First-principles data

With r²SCAN+rVV10, we obtain for Ba4PAt3 in Cmmm a states at Fermi level with spin-orbit coupling of 0.49 per eV per atom.

Calculations on In2IrCoLa6 in I4/mmm with r²SCAN yield a states at Fermi level with spin-orbit coupling of 1.00 per eV per atom.

Calculations on LaCa2BaTe4 in P2/m with r²SCAN+rVV10 yield a states at Fermi level with spin-orbit coupling of 0.32 per eV per atom.

Calculations on Hf6MnSi2 in P-62m with r²SCAN yield a states at Fermi level with spin-orbit coupling of 0.60 per eV per atom and a cohesive energy with spin-orbit coupling of 5.86 eV/atom.

With r²SCAN, we obtain for Zn2Y5Sb in I4/mcm a states at Fermi level with spin-orbit coupling of 0.62 per eV per atom.

With r²SCAN, we obtain for GaPt2SrSi in P4/nmm a states at Fermi level with spin-orbit coupling of 0.52 per eV per atom.

With r²SCAN, we obtain for La2Au3Sb in Fmmm a states at Fermi level with spin-orbit coupling of 0.33 per eV per atom.

With r²SCAN, we obtain for DyPtBi in F-43m a states at Fermi level with spin-orbit coupling of 0.03 per eV per atom.

With r²SCAN, we obtain for BiMg4SbN in Cmcm a states at Fermi level with spin-orbit coupling of 0.23 per eV per atom.

With r²SCAN, we obtain for Zn3Hf5 in P4/mmm a states at Fermi level with spin-orbit coupling of 0.59 per eV per atom and a cohesive energy with spin-orbit coupling of 4.53 eV/atom.

With r²SCAN, we obtain for Sc6CoIr5 in Cmmm a states at Fermi level with spin-orbit coupling of 0.21 per eV per atom and a cohesive energy with spin-orbit coupling of 6.04 eV/atom.

With r²SCAN, we obtain for Pt5Ni2Co2 in C2/m a states at Fermi level with spin-orbit coupling of 0.84 per eV per atom and a cohesive energy with spin-orbit coupling of 5.00 eV/atom.

With r²SCAN, we obtain for BiZn3Sr3 in P63/m a states at Fermi level with spin-orbit coupling of 0.40 per eV per atom.

With r²SCAN, we obtain for GaAu2Sr in Pnma a states at Fermi level with spin-orbit coupling of 0.22 per eV per atom.

With r²SCAN, we obtain for Au5As in P4/mmm a states at Fermi level with spin-orbit coupling of 0.30 per eV per atom.

Calculations on V3W3B4 in Amm2 with r²SCAN yield a states at Fermi level with spin-orbit coupling of 0.46 per eV per atom and a cohesive energy with spin-orbit coupling of 6.78 eV/atom.

With r²SCAN+rVV10, we obtain for Hg2TeI in Ima2 a states at Fermi level with spin-orbit coupling of 0.09 per eV per atom.

Calculations on SnPtPdBa in R3m with r²SCAN yield a states at Fermi level with spin-orbit coupling of 0.57 per eV per atom.

With r²SCAN, we obtain for MnTi2Hf in Immm a states at Fermi level with spin-orbit coupling of 0.62 per eV per atom and a cohesive energy with spin-orbit coupling of 4.70 eV/atom.

With r²SCAN, we obtain for AuNi2Sc6 in Immm a states at Fermi level with spin-orbit coupling of 1.02 per eV per atom.

With r²SCAN+rVV10, we obtain for ScHf2Te4 in C2/m a states at Fermi level with spin-orbit coupling of 0.43 per eV per atom.

With r²SCAN, we obtain for ZnPt4Ni3 in I4/mmm a states at Fermi level with spin-orbit coupling of 0.79 per eV per atom and a cohesive energy with spin-orbit coupling of 4.70 eV/atom.

With r²SCAN+rVV10, we obtain for Au2Ba2P in C2/m a states at Fermi level with spin-orbit coupling of 0.47 per eV per atom.

Calculations on Ba4Pt5P5 in Cmcm with r²SCAN yield a states at Fermi level with spin-orbit coupling of 0.36 per eV per atom.